First-principles data

compound, system, theory, remark, mean abs(C_Q) of ⁷¹Ga for 17 sites with Ga as that atom [MHz], minimum absolute ⁷¹Ga quadrupolar coupling constant C_Q among 17 sites where that atom is Ga [MHz], "⁷¹Ga QCC magnitude (C_Q), max. of 17 sites where the metal is Ga [MHz]", 1σ width of the distribution of ⁷¹Ga quadrupolar coupling magnitudes C_Q over 17 sites where that atom is gallium [MHz], size of the quadrupole coupling C_Q of ⁷¹Ga (mean over the 8 sites where it's bonded to 3 O and 1 H) [MHz], size of the quadrupole coupling C_Q of ⁷¹Ga (mean over the 7 sites where it's bonded to 4 O and 1 H) [MHz]
amorphous InGaZnO4, nearest metal to an H on metal at interstitial H (charge -1), r²SCAN, such values missed their lab check; a learned potential made the glass; some sites aren't minima in HSE06; some sites include a lasting rearrangement of the glass; most sites probably have a lower form, 19.5, 6.5, 36.7, 9.3, 19.6, 22.4